compound	symmetry	system	method	result
In2Ga2N3As	Pm	-1.5% uniaxial strain along [100]	GGA-PBE	a 5.776 Å; b 3.595 Å; length of lattice vector c 6.308 Å; calculated density 6.163 g/cm³; mean distance to the closest neighbouring atom 2.073 Å; smallest first-neighbour distance of nitrogen 1.951 Å
ordered Ta0.25Nb0.75N	P-6m2	+1.6% uniaxial strain along [11-20]	r²SCAN	near-Fermi-level density of states (DOS, window half-width ≈ 0.2 eV) 0.179 states/eV per atom
ZrSn3Se8	P-3m1	-1.5% biaxial strain in the (0001) plane	rVV10	E_strained − E_unstrained 4.216 meV atom⁻¹; mean in-plane stress σ_∥ (positive = tensile) -1.720 GPa
Ba2ZrNbO6	P4/mmm	-3% uniaxial strain along [001]	GGA-PBE	average lateral strain 0.749 %
LaAg2	Imma	+3% biaxial strain in the (010) plane	GGA-PBEsol	cell volume per atom 23.7 Å^3/atom
Hf2Ta3C5	R-3m	at 3 GPa	GGA-PBE	near-Fermi-level density of states (DOS, window half-width ≈ 0.2 eV) 0.258 states/eV per atom
hexagonal close-packed Re	-	-	AM05	near-Fermi-level density of states (DOS, window half-width ≈ 0.2 eV) 0.838 states/eV per atom; average electron speed at the Fermi level 5.575 10⁵ m/s
Sn3MgO4	R3m	-	rev-vdW-DF2	electron effective mass m* 1.12 m_0